AlYSc3N5 (R3m) by RPBE (remark: doubtful: it includes the strain energy of another functional's geometry) -> E_f -1.46 eV per atom
Zn2PH (P-6m2) by DFT (LDA) -> E_f 0.12 eV per atom
TaNbC2 (C2) by MS2 (remark: doubtful: it includes the strain energy of another functional's geometry) -> E_f -0.60 eV per atom
Li8Ca3Co4 (Fm-3m) by DFT-PBE -> E_f 0.30 eV per atom